Formula	Case	Theory	Remark	Result
amorphous SiO2 with 4.1 OH/nm²	reaction O-H* + BCl3 → O-BCl2* + HCl, surface cell area 1.45 nm², p = 10 Pa	transition-state theory on r2SCAN+rVV10	not checked against measurements; one patch of a glass that a learned potential made; the slab has a lower form	Arrhenius activation energy of desorption of the gaseous product (250 °C) 0.32 eV; log10 of the prefactor of desorption of the gaseous product in s⁻¹ (250 °C) 15.4; log10 of the rate constant of desorption of the gaseous product in s⁻¹ (250 °C) 12.3
amorphous Al2O3 with 7.2 OH/nm²	reaction O-H* + MoOCl4 → O-MoOCl3* + HCl at a full inhibitor layer of acetylacetone (enol) (bound by Hacac + OH* → C5H7O2* + H2O; 3.6 per nm²), less one molecule per cell,, surface cell area 1.11 nm², p = 10 Pa	transition-state theory on r2SCAN+rVV10	not checked against measurements; one patch of a glass that a learned potential made; the slab has a lower form; with estimated vibrations	Arrhenius activation energy of desorption of the gaseous product (400 °C) 0.24 eV; log10 of the prefactor of desorption of the gaseous product in s⁻¹ (400 °C) 14.2; log10 of the rate constant of desorption of the gaseous product in s⁻¹ (400 °C) 12.5
amorphous Ta2O5 with 4.7 OH/nm²	reaction O-H* + MoOCl4 → O-MoOCl3* + HCl, surface cell area 1.27 nm², p = 10 Pa	transition-state theory on HSE06-D3(BJ)//r2SCAN+rVV10	not checked against measurements; one patch of a glass that a learned potential made; other bonds change too; the slab has a lower form	Arrhenius activation energy of desorption of the gaseous product (250 °C) 0.44 eV; log10 of the rate constant of desorption of the gaseous product in s⁻¹ (250 °C) 10.8
hydroxylated monoclinic ZrO2(-111), with 4.5 bridging OH per nm²	reaction O-H* + Hf(MeCp)2Me(OMe) → O-Hf(MeCp)2Me* + MeOH (Hf(MeCp)2Me(OMe) = methoxo(methyl)bis(methylcyclopentadienyl)hafnium), 1.33 nm² cell, gas at 10 Pa	transition-state theory on ωB97M-V//r2SCAN+rVV10	not checked against measurements	Arrhenius activation energy of desorption of the gaseous product (250 °C) 0.75 eV; log10 of the rate constant of desorption of the gaseous product in s⁻¹ (250 °C) 9.9
amorphous Si3N4 with 4.3×10¹⁴ cm⁻² NH2 and 4.3×10¹⁴ cm⁻² NH	reaction Ru(PhEt)(Et-chd) → Ru(PhEt)* + Et-chd (Ru(PhEt)(Et-chd) = (1-ethyl-1,4-cyclohexadiene)(ethylbenzene)ruthenium), surface cell area 1.16 nm², p = 10 Pa	transition-state theory on r2SCAN+rVV10	not checked against measurements; its edge-sharing tetrahedra may be unusually reactive; one patch of a glass that a learned potential made; the slab has a lower form	Arrhenius activation energy of desorption of the gaseous product (250 °C) 0.46 eV; log10 of the prefactor of desorption of the gaseous product in s⁻¹ (250 °C) 16.3; log10 of the rate constant of desorption of the gaseous product in s⁻¹ (250 °C) 11.9
amorphous HfO2 with 6.7 OH/nm²	reaction C4H10O3P* + H* → BuPO3H2 at a full inhibitor layer of butylphosphonic acid (bound by BuPO3H2 + OH* → PC4H10O3* + H2O; 3.3 per nm²), 1.19 nm² of surface per supercell	transition-state theory on optB88-vdW//r2SCAN+rVV10	r2SCAN+rVV10 missed its lab check on layers' densities and losses; one patch of a glass that a learned potential made; other bonds change too; with estimated vibrations	Arrhenius activation energy of desorption of the gaseous product (250 °C) 3.18 eV; log10 of the rate constant of desorption of the gaseous product in s⁻¹ (250 °C) -9.7
wurtzite CoO(0001) with 5.7 bridging OH per nm² (a model of cobalt's native oxide)	reaction OH* + BuSH → SBu* + H2O (BuSH = butanethiol), 1.40 nm² cell, gas at 10 Pa	transition-state theory on rev-vdW-DF2//r2SCAN+rVV10	not checked against measurements; this method nearly closes the oxide's gap	Arrhenius activation energy of desorption of the gaseous product (250 °C) 0.48 eV; log10 of the rate constant of desorption of the gaseous product in s⁻¹ (250 °C) 11.4
amorphous TiO2 with 4.1 OH/nm²	reaction O-H* + Hf(NMe2)4 → O-Hf(NMe2)3* + HNMe2 (Hf(NMe2)4 = tetrakis(dimethylamido)hafnium) at a full inhibitor layer of pyridine (bound by pyridine + H* → C5H6N*; 1.4 per nm²), less one molecule per cell,, surface cell area 1.46 nm², p = 10 Pa	transition-state theory on optB88-vdW//r2SCAN+rVV10	not checked against measurements; one patch of a glass that a learned potential made; with estimated vibrations	Arrhenius activation energy of desorption of the gaseous product (250 °C) 1.31 eV; log10 of the rate constant of desorption of the gaseous product in s⁻¹ (250 °C) 5.4